hybrid DFT (HSE06) predicts that Cu2BeSiSe2S2 (P1) has a calculated least direct gap of 2.76 eV, a density of 4.39 g/cm³ and an energy above competing phases of 9 meV/atom.

hybrid DFT (HSE06) predicts that PbO (Imma, no. 74) has a net moment of 0.00 μB per atom.

derived from a search for surface states (r2SCAN+rVV10) predicts that Ag2Cu2MgCdSi2Te8 (P1, no. 1) has a share of the crystal's semilocal gap that the face keeps of 97 %.

r2SCAN+rVV10 gives GeSi2Te4SeS (I2_12_12_1, no. 24) a net moment of 0.00 μB per atom.

DFT (r2SCAN) gives Na2La14Ge7Te8 (R-3m, no. 166) a density of 5.74 g/cm³, an energy above competing phases of 29 meV/atom, a cohesive energy of 4.74 eV/atom and a states at Fermi level of 0.05 per eV per atom.

hybrid DFT (HSE06) gives PbCd2Zn4In8Se20 (P1) a calculated band gap of 1.20 eV.

DFT (r2SCAN) gives the (101) face of Ho2Pt (I4/mcm, no. 140) a surface energy of 1.07 J/m².

r2SCAN+rVV10 gives MgIn2AlSb3Te (P1) a volume of 33.1 Å³ per atom.

DFT (r2SCAN) predicts that KSc2Ta7C9 (P4/mmm, no. 123) (remark: the magnetic order is undecided) has a largest atomic moment of 0.12 μB, a magnetisation of 0.03 T and a size of the spin polarisation at Fermi level of 17 %.

DFT (r2SCAN) predicts that ThPd2 (I4/mmm, no. 139) has a shear modulus of 50 GPa and a Young's modulus of 133 GPa.

DFT (r2SCAN) gives SrFe7Sc15InS32 (R3m, no. 160) a shear modulus of 32 GPa and a Young's modulus of 84 GPa.

DFT (r2SCAN) predicts that BiReO4 (Cmcm, no. 63) has an energy of formation of -1.58 eV per atom.

r2SCAN+rVV10 gives K2Ca5S2 (P-3m1) a calculated band gap of 0.00 eV.

r2SCAN+rVV10 gives a neutral Hg vacancy in MgHgTe2 (F-43m) a change of the net moment by a vacancy of 0.00 μB.

DFT (r2SCAN) predicts that double perovskite Sr2AlTaO6 has a volume of 11.8 Å³ per atom.

DFT (r2SCAN) predicts that Co6NbTe3 (P6_3/m, no. 176) has a density of 7.92 g/cm³, an energy above competing phases of 264 meV/atom, a cohesive energy of 4.11 eV/atom and a states at Fermi level of 0.23 per eV per atom.

r2SCAN+rVV10 predicts that Sr5Ge2Te2 (Cmce, no. 64) has a density of 4.74 g/cm³, an energy above competing phases of -23 meV/atom and a cohesive energy of 3.85 eV/atom.

DFT (r2SCAN) predicts that SrRu2As2 (I4/mmm, no. 139) has a density of 7.34 g/cm³, a cohesive energy of 4.79 eV/atom and a states at Fermi level of 0.325 per eV per atom.

the study of a defect (r2SCAN, against HSE06's band edges) predicts that the hydrogen interstitial in Ca2Y4O4TeF6 (I4/mmm, no. 139) has a defect's formation energy in mid-gap, under the growth that favours it of 1.53 eV.

DFT (r2SCAN) gives Hf3Ru2Ga2 (I4/mmm, no. 139) an energy of formation of -0.53 eV per atom.

DFT (r2SCAN) predicts that the (112) face of Bi5Nb3O16 (P2, no. 3) (remark: may be polar) has a surface energy of 0.88 J/m².

r2SCAN+rVV10 predicts that Sr5TeSe4 (R-3m, no. 166) has a density of 4.62 g/cm³, an energy above competing phases of 10 meV/atom and a cohesive energy of 4.61 eV/atom.

DFT (r2SCAN) predicts that Rb3V5O14 (P31m) has an energy of formation of -2.55 eV per atom.

DFT (r2SCAN) gives the (010) face of Mg14Cd7Zn14GeSe34 (Cm, no. 8) a surface energy of 0.40 J/m².